Simulation summary

SiO* → O* + Si* on Ru(10-15) was studied in harmonic transition-state theory on RPBE//rev-vdW-DF2 (remark: the saddle has no imaginary mode on a rigid slab), where its log10 k_f(200 °C) in s⁻¹ equals 1.0, its log10 k_f(300 °C) in s⁻¹ equals 3.0, its log10 k_f(400 °C) in s⁻¹ equals 4.5, its log10 of the backward rate constant in site⁻¹ s⁻¹ at 300 °C and unit coverages equals 0.6 and its log10 of the reactive sticking probability at 300 °C equals 0.0.
the loss of one Cl atom from adsorbed MoCl5 to the Mo(110) surface, leaving MoCl4* and Cl*, at an oxygen precoverage of 10.7 atoms per nm² (lateral cell area: 1.12 nm²) was studied in harmonic transition-state theory on optB88-vdW//rev-vdW-DF2 (remark: the same calculation in rev-vdW-DF2 missed its lab check on clean surfaces' barriers; the layer rearranges into a higher form than its reference, and a lower one may exist; it may split as it lands; the layer has a lower arrangement that the search missed; further bonds break past the saddle), where its log10 k_f(200 °C) in s⁻¹ equals 6.6, its log10 k_f(300 °C) in s⁻¹ equals 7.7 and its log10 k_f(400 °C) in s⁻¹ equals 8.5.
Cl atom transfer from adsorbed SiClCH3 to the Si-terminated (112) surface of tetragonal MoSi2, leaving SiCH3* was studied in harmonic transition-state theory on optB88-vdW//rev-vdW-DF2 (remark: the same calculation in rev-vdW-DF2 missed its lab check on barriers), where its log10 k_f(200 °C) in s⁻¹ equals 9.0, its log10 k_f(300 °C) in s⁻¹ equals 9.6 and its log10 k_f(400 °C) in s⁻¹ equals 10.0.
Within harmonic transition-state theory on RPBE//rev-vdW-DF2, the cleavage of adsorbed CH3N into adsorbed CH2N and one H adatom on the Si-terminated (021) face of TiSi2 in the C49 structure (lattice constants ordered a < c < b) is found to have a log10 k_f(200 °C) in s⁻¹ of 2.8, a log10 k_f(300 °C) in s⁻¹ of 4.5, a log10 k_f(400 °C) in s⁻¹ of 5.7 and a log10 of the backward rate constant in site⁻¹ s⁻¹ at 300 °C and unit coverages of 7.3.